First-principles data

Compound, Symmetry, Theory, E_f [eV/atom]
PbNi2Co, P4/mmm, PBEsol, 0.24